DFT results

optB88-vdW//rev-vdW-DF2 predicts that the reaction Ir(acac)2* → Ir(acac)* + acac* on Ir(100) (acac: acetylacetonate) (remark: this method puts whole depositions too far uphill) has a reaction energy for separately adsorbed reactants and products of -0.29 eV.